Task: estimate the DFT-r2SCAN result for Li2V4O11 (C2/m).
Answer: largest spin moment on one atom 0.000 μB